Simulation summary

TaNbP2 (space group Cm), +1.6% biaxial strain in the (010) plane | hybrid DFT (HSE06) | calculated band gap 0.00 eV
Cd1 Hf1 O3 (space group No. 155) | DFT-PBE | density 8.324 g/cm³ | mean distance to the nearest neighbour 2.123 Å | lattice constant a 5.628 Å | lattice constant c 14.79 Å | mean distance from the Hf site to its 6 nearest neighbours 2.109 Å